Calculated properties

1. Mo/o-ZrO$_2$/Mo stack in short circuit ((001)-oriented Pca2_1 film, (110)-oriented metal), 8 cation planes thick, bcc Mo strained to fit the film, abrupt single-domain model, polarization counted from cubic fluorite, with 1/2 O removed for each outermost cation at its top interface: LDA on r2SCAN+rVV10 geometries (remark: not checked against measurements; such voltages were far off in lab checks, mostly with the wrong sign) built-in voltage (top electron barrier minus bottom, at zero displacement field) -0.18 V
2. In-Ga-Zn oxide (amorphous, 3:1:1 metal atomic ratio), O atom (bonded to 2 In and 2 Zn; 3.38 Å from the defect) at an O vacancy with one H 3.9 Å away (charge -1; as H on metal; the missing O was bonded to 2 In and 1 Zn; the metals nearest to the vacant site are Ga at 1.1 Å, Zn at 1.8 Å, Zn at 2.0 Å, In at 3.3 Å and Zn at 3.4 Å): LAK on r2SCAN geometries (remark: such values missed their lab check; a learned potential made the glass; it may ionize in a larger cell; metals trap two of the electrons, and in HSE06 such forms are almost never as stable as charge +1) quadrupole coupling C_Q of ¹⁷O 2.38 MHz
3. Al(CH3CH(CH2)CH3)2(iPr-amd) adsorbed on Al-terminated Ni2Al3(10-11), iPr-amd: N,N'-diisopropylacetamidinate: optB88-vdW//rev-vdW-DF2 (remark: the same calculation in rev-vdW-DF2 missed its lab check on binding energies; some starts fell apart, so it may be short-lived) harmonic free energy of adsorption at 10 Pa (200 °C) -0.09 eV, harmonic free energy of adsorption at 10 Pa (300 °C) 0.28 eV, harmonic free energy of adsorption at 10 Pa (400 °C) 0.64 eV
4. gallium antimonide [F$\bar{4}$3m, no. 216], Be_Ga substitutional defect at a 90° Shockley partial with Ga core, Burgers vector 1/6⟨112⟩, line along ⟨110⟩, glide plane (111), core structure: glide set, with the double-period reconstruction, one defect per 17.3 Å of line: r²SCAN (remark: this method missed its lab check in Si; includes the potential of a charged line, which depends on the cell) binding energy to the dislocation (positive if they attract, Fermi level 0.07 eV above the valence band) -0.06 eV, binding energy to the dislocation (positive if they attract, Fermi level 0.37 eV above the valence band) -0.18 eV
5. amorphous SiO$_2$ with 4.1 Si-CH$_3$ per nm², one impact of a neutral 5 eV H atom, incidence along the normal, b = 1.28 Å to H at height 1.7 Å above the top and b = 1.40 Å to C at height 0.8 Å above the top, aimed 0.1 Å from the highest Si atom, slab at 0 K, depths referenced to the host's highest atom, positive below, negative above: r2SCAN molecular dynamics (remark: one trajectory, not a mean; a learned potential made the glass) depth of the projectile (at 13.6 fs) -0.66 Å, depth of the projectile (at 14.1 fs) -0.66 Å, depth of the projectile (at 16.9 fs) -1.06 Å, depth of the projectile (at 19.2 fs) -1.52 Å, depth of the projectile (at 21.4 fs) -1.98 Å
6. reaction Co(iPr-amd)2* → Co(CH3CH(CH3)NC(CH3)NC(CH3)CH3)(iPr-amd)* + H* on Co/Si-terminated CoSi(100) precovered with 0.6 iPr-amd per nm², 1.56 nm² cell, iPr-amd: N,N'-diisopropylacetamidinate: r2SCAN+rVV10//rev-vdW-DF2 (remark: the same calculation in rev-vdW-DF2 missed its lab check on clean surfaces' barriers; the energy of spin polarization is rev-vdW-DF2's; an adsorbed state may be short-lived; DFT didn't follow the whole path; the slab's lower magnetic state isn't used; may be off by tenths of an eV, from the treatment of spin; may be bound too weakly, as this method favours another spin) activation barrier from the adsorbed reactant 1.58 eV
7. diamond cubic silicon, Pt$_\text{Si}$–O$_\text{i}$ pair, net magnetization 1 μB (q = +1), 0 μB (q = 0): HISS (remark: such values missed their lab check) emission width at 0 K (electron capture at charge +1) 0.13 eV
8. Ge(111):H (1 H per top Ge), etch step (*Ge)Ge(OH)3 + H2O(g) → *GeH + Ge(OH)4(g) (H2O breaking the last Ge-Ge back bond), simulation box with 1.25 nm² in-plane area: r2SCAN+rVV10 (remark: so low a frequency is only rough) lower bound on the transition state's imaginary frequency 105 cm-1
9. aluminium phosphide [F$\bar{4}$3m, no. 216], (111)[$\bar{1}$$\bar{1}$2] shear loading, all other σ$_{ij}$ = 0: r²SCAN volume change (at 21% shear strain) -1.0 %, volume change (at 24.5% shear strain) -1.3 %
10. AlN(10$\bar{1}$0) with one NH$_2$ on each surface Al atom and one H on each surface N atom, C atom (in C2H5Zn; bonded to 2 H, C and Zn) of the adsorbed product of the step N-H* + ZnEt2 → N-ZnEt* + C2H6, adsorbate coverage of 1.08 per nm²: r2SCAN+rVV10 (remark: the product may have lower forms) bond length C-H 1.10 Å, bond length C-C 1.53 Å, bond length C-Zn 1.96 Å, height above the adsorbate-free surface's top heavy atom 1.9 Å
11. SiI$_3$OCH$_3$_ad → CH$_3$O_ad + SiI$_3$_ad on ZrSi$_2$(021) (Si-term., c < a < b): harmonic transition-state theory on optB88-vdW//rev-vdW-DF2 (remark: the same calculation in rev-vdW-DF2 missed its lab check on barriers; the path may rise further; only an estimate, as no saddle converged; further bonds break past the saddle) log10 of the forward rate constant in s⁻¹ (200 °C) 10.3, log10 of the forward rate constant in s⁻¹ (300 °C) 10.6, log10 of the forward rate constant in s⁻¹ (400 °C) 10.9, log10 of the backward rate constant in s⁻¹ (300 °C, per site at unit coverages) -1.4, log10 of the reaction probability per collision from the gas (300 °C) -0.1
12. In-Ga-Zn oxide (amorphous, 5:1:6 metal atomic ratio), O atom (bonded to 1 In and 3 Zn; 2.78 Å from the defect) at an O vacancy with one H 2.0 Å away (charge -1; as H on metal; the missing O was bonded to 1 In, 1 Ga and 1 Zn; the metals nearest to the vacant site are Zn at 1.6 Å, Ga at 1.7 Å, In at 2.3 Å, Zn at 3.4 Å and In at 3.4 Å): HSE06 on r2SCAN geometries (remark: such values missed their lab check; a learned potential made the glass; it may ionize in a larger cell; metals trap two of the electrons, and in HSE06 such forms are almost never as stable as charge +1) quadrupole coupling C_Q of ¹⁷O 2.06 MHz
13. sphalerite-type cadmium telluride, Ru$_\text{Cd}$ defect, net magnetization 0 μB (q = +2), 1 μB (q = +1): HISS (remark: such barriers missed their lab check, and real ones can be far lower) Marcus capture barrier (electron capture at charge +2) 1.38 eV, classical capture barrier from the configuration-coordinate curves (hole capture at charge +1) 0.04 eV, Marcus capture barrier (hole capture at charge +1) 0.04 eV
14. the reaction PtF6* → PtF5* + F* on Si-terminated PtSi(011) (axes b < a < c) precovered with 2.5 H per nm², 1.58 nm² cell: harmonic transition-state theory on optB88-vdW//rev-vdW-DF2 (remark: the same calculation in rev-vdW-DF2 missed its lab check on clean surfaces' barriers; any barrier to entering the layer is left out; may be too fast, as any rise to the separated fragments isn't counted; further bonds break past the saddle) log10 of the reaction probability per collision from the gas (300 °C, if the layer doesn't block it) 0.0
15. platinum dialuminide [Fm$\bar{3}$m, no. 225], vacancy-assisted Pd migration, on the Al sublattice, in a pair with one Al vacancy: r²SCAN (remark: not checked against measurements; activation energies built on it missed their lab check) migration barrier (in all three dimensions) 1.50 eV, top of the highest hop in which the guest moves (above the lowest guest-vacancy pair) 1.50 eV
16. the reaction Ni(tmeda)Cl2* → Ni(tmeda)Cl* + Cl* on Ni/Si-terminated NiSi(111) precovered with 5.2 Cl per nm², 1.54 nm² cell, tmeda: tetramethylethylenediamine: RPBE//rev-vdW-DF2 (remark: the layer rearranges into a higher form than its reference, and a lower one may exist; the search may have missed a lower arrangement of the layer; any barrier to entering the layer is left out; may be bound too weakly, as this method favours another spin) energy of the transition state relative to the gas-phase reactant 1.08 eV